Simulation summary

When GaIrMgTi in F$\bar{4}$3m, #216 ([111] axis strained uniaxially by +2%) is calculated with SevenNet-l3i5 (machine-learned potential), the elastic strain energy is 4.021 meV per atom and the uniaxial stress (tension positive) is 4.206 GPa. When YSc2AlN4 in R-3m (+0.8% biaxial strain in the (10-10) plane) is calculated with DFT-r2SCAN, the elastic strain energy is 1.904 meV per atom and the avg. in-plane stress (+ = tension) is 3.293 GPa. When stannite CdCu$_2$SnTe$_4$ ([100] axis strained uniaxially by +1.5%) is calculated with PET-MAD-S 1.6 (machine-learned potential), the elastic strain energy is 0.621 meV per atom and the uniaxial stress (tension positive) is 0.456 GPa. When GaIn$_3$N$_4$ in I$\bar{4}$2m, #121 (under biaxial strain of +1% in the (001) plane) is calculated with GFN1-xTB (tight binding), the elastic strain energy is 1.073 meV per atom and the avg. in-plane stress (+ = tension) is 1.065 GPa. When B1 MgSe (-2.25% axial strain along [111] at fixed cross-section) is calculated with SCAN+rVV10, the elastic strain energy is 4.509 meV per atom and the uniaxial stress (tension positive) is -3.111 GPa. When Ge$_2$PbSi$_8$Sn in P1, #1 (+2.4% biaxial strain parallel to (010), zero out-of-plane strain) is calculated with DFT-r2SCAN, the elastic strain energy is 15.04 meV per atom and the avg. in-plane stress (+ = tension) is 4.154 GPa. We ran PET-OMAD-S+D3(BJ) (machine-learned potential) on Al$_2$As$_3$In$_5$P$_4$ in R3m, #160 (+2.4% biaxial strain parallel to (0001), zero out-of-plane strain) and found that its elastic strain energy is 13.25 meV per atom and its avg. in-plane stress (+ = tension) is 3.490 GPa. We ran PET-OMat-S (machine-learned potential) on B$_2$NP in Pmc2$_1$, #26 (under biaxial strain of +2.4% in the (001) plane) and found that its elastic strain energy is 17.17 meV per atom and its avg. in-plane stress (+ = tension) is 12.46 GPa.